- F-43m CuBr(110) on R-3c LaAlO3(10-14): r2SCAN+rVV10 with HSE06 band edges valence offset (film less substrate) 2.64 eV, conduction offset (film less substrate) -0.420 eV
- α-SrBr2 (110) grown on indium monoselenide (0001) [P63/mmc]: r2SCAN+rVV10 with HSE06 band edges valence offset (film less substrate) -1.44 eV, conduction offset (film less substrate) 2.94 eV
- tetragonal lanthanum oxychloride (001) grown on monoclinic gallium oxide (100): r2SCAN+rVV10 with HSE06 band edges valence offset (film less substrate) -0.261 eV, conduction offset (film less substrate) 1.17 eV
- cubic strontium oxide (100) grown on tetragonal zirconia (001), fit 2: r2SCAN+rVV10 with HSE06 band edges valence offset (film less substrate) 2.40 eV, conduction offset (film less substrate) 1.48 eV
- Fm-3m NaCl(100) on Pa-3 PtP2(110), fit 2: r2SCAN+rVV10 with HSE06 band edges valence offset (film less substrate) -2.56 eV, conduction offset (film less substrate) 2.37 eV
- rock-salt potassium iodide (110) grown on rhombohedral Ga7Te10 (01-12), fit 2: r2SCAN+rVV10 with HSE06 band edges valence offset (film less substrate) -1.26 eV, conduction offset (film less substrate) 1.96 eV
- cubic zinc sulfide (110) grown on tetragonal lead titanate (100): r2SCAN+rVV10 with HSE06 band edges valence offset (film less substrate) 0.568 eV, conduction offset (film less substrate) 1.11 eV
- orthorhombic indium(I) bromide (010) grown on rhombohedral bismuth telluride (0001): r2SCAN+rVV10 with HSE06 band edges valence offset (film less substrate) 0.821 eV, conduction offset (film less substrate) 1.87 eV
- cubic potassium magnesium fluoride (100) grown on tetragonal barium molybdate (001): r2SCAN+rVV10 with HSE06 band edges valence offset (film less substrate) -0.852 eV, conduction offset (film less substrate) 3.42 eV
- orthorhombic indium(I) iodide (010) grown on cubic antiperovskite Ca3PN (100): r2SCAN+rVV10 with HSE06 band edges valence offset (film less substrate) -0.513 eV, conduction offset (film less substrate) -0.716 eV
- rock-salt lithium fluoride (100) grown on cubic magnesium aluminate (110), fit 2: r2SCAN+rVV10 with HSE06 band edges valence offset (film less substrate) -2.47 eV, conduction offset (film less substrate) 2.11 eV
- cubic potassium oxide (110) grown on cubic cesium bromide (110), fit 2: r2SCAN+rVV10 with HSE06 band edges valence offset (film less substrate) 2.63 eV, conduction offset (film less substrate) 0.282 eV
- orthorhombic barium germanate (001) grown on tetragonal tin dioxide (101): r2SCAN+rVV10 with HSE06 band edges valence offset (film less substrate) -0.738 eV, conduction offset (film less substrate) 1.91 eV
- cubic calcium selenide (100) grown on cubic strontium sulfide (100): r2SCAN+rVV10 with HSE06 band edges valence offset (film less substrate) 0.807 eV, conduction offset (film less substrate) 0.237 eV
- cubic indium arsenide (100) grown on cubic potassium manganese fluoride (100): r2SCAN+rVV10 with HSE06 band edges valence offset (film less substrate) 1.02 eV, conduction offset (film less substrate) -3.77 eV
- tetragonal magnesium fluoride (100) grown on monoclinic PbTi3O7 (100): r2SCAN+rVV10 with HSE06 band edges valence offset (film less substrate) -4.75 eV, conduction offset (film less substrate) 1.59 eV
- hexagonal tungsten diselenide (0001) grown on hexagonal molybdenum diselenide (0001): r2SCAN+rVV10 with HSE06 band edges valence offset (film less substrate) 0.169 eV, conduction offset (film less substrate) 0.183 eV; vs lab value: the interface of WSe2 with MoSe2: valence band offset 300 meV (WSe2's edge is the higher, monolayer heterobilayer, valence band edge at K, sub-micrometer ARPES)
- cubic sodium chloride (110) grown on tetragonal BST50 (100) [perovskite (110)], fit 2: r2SCAN+rVV10 with HSE06 band edges valence offset (film less substrate) -1.87 eV, conduction offset (film less substrate) 1.51 eV
- Fm-3m NaCl(100) on Fd-3m Ge(100), fit 3: r2SCAN+rVV10 with HSE06 band edges valence offset (film less substrate) -4.01 eV, conduction offset (film less substrate) 2.00 eV
- orthorhombic barium zinc oxysulfide (010) grown on cubic potassium magnesium fluoride (100): r2SCAN+rVV10 with HSE06 band edges valence offset (film less substrate) 3.51 eV, conduction offset (film less substrate) -2.91 eV
- Fm-3m CdF2(111) on P63/mmc InGaO3(0001): r2SCAN+rVV10 with HSE06 band edges valence offset (film less substrate) -2.53 eV, conduction offset (film less substrate) -0.599 eV
- A-type neodymium oxide (0001) grown on orthorhombic calcium orthostannate (010): r2SCAN+rVV10 with HSE06 band edges (remark: 4f levels left out) valence offset (film less substrate) 0.315 eV, conduction offset (film less substrate) 1.11 eV
- Fm-3m CaF2(111) on I41/amd HfSiO4(100): r2SCAN+rVV10 with HSE06 band edges valence offset (film less substrate) -1.19 eV, conduction offset (film less substrate) 1.01 eV
- tetragonal rubidium tetrafluoroaluminate (001) grown on orthorhombic dicalcium germanide (001): r2SCAN+rVV10 with HSE06 band edges valence offset (film less substrate) -5.35 eV, conduction offset (film less substrate) 3.62 eV